{"compound": "gaseous CoCp(thf)⁺", "system": "quartet, cation of: (cyclopentadienyl)(tetrahydrofuran)cobalt", "method": "PBE0-D3(BJ)//ωB97X-D3(BJ)", "remark": "the doublet is spin-contaminated, so the true gap may differ much", "electronic energy of the doublet relative to the quartet [eV]": 0.57}
{"compound": "gaseous CoCp(C2Me2)⁺", "system": "quartet, cation of: (2-butyne)(cyclopentadienyl)cobalt", "method": "r2SCAN-D4//ωB97X-D3(BJ)", "remark": "the doublet is spin-contaminated, so the true gap may differ much", "electronic energy of the doublet relative to the quartet [eV]": 0.02}